Computed values

Compound	Case	Functional	Remark	ΔE_ads (negative means binding) [eV]
HNEtMe adsorbed on amorphous SiO2 with 4.1 OH per nm²	coverage 0.69 per nm², intact	HSE06-D3//r²SCAN+rVV10	the same calculation in r2SCAN+rVV10 missed its lab check; one small patch, and a learned potential made the glass; the surface is metastable, as it has a lower form; at best metastable, as a reacted form is lower in r2SCAN+rVV10	-1.09